Calculated properties

DFT-r2SCAN predicts that the (11-20) surface of SrPdSb (P63/mmc) (11.2 Å film) has an E_vac − EF of 4.01 eV. r2SCAN+SOC gives the (100) surface of LaRu2GeN (Cmcm) (3.9 Å film) an E_vac − EF of 3.82 eV. DFT-r2SCAN gives a (110)-cut slab of CrIrMnSi (about 8 Å thick, with titanium in place of the outermost chromium) (remark: doubtful) an E_vac − EF of 4.21 eV. DFT (LDA) gives the (11-20) surface of Ru5Pt (P-6m2) (5.4 Å film) an E_vac − EF of 4.74 eV. DFT-r2SCAN gives the TiV₃(001) surface (Cmcm) (4.2-Å-thick slab) an E_vac − EF of 3.76 eV. DFT (LDA) predicts that the AlCo₂Ni(100) surface (I-4m2) (5.4-Å-thick slab) has an E_vac − EF of 5.03 eV. SG4 predicts that a (0001)-cut slab of CaY₃ (t_film ≈ 11 Å, surface ∥ parent {0001}_hex, La replacing the outermost Ca) has an E_vac − EF of 3.30 eV. DFT-r2SCAN gives the TaTi₂(10-11) surface (P6/mmm) (4.5-Å-thick slab) (remark: doubtful: a label or description may not fit the structure that was computed) an E_vac − EF of 4.43 eV.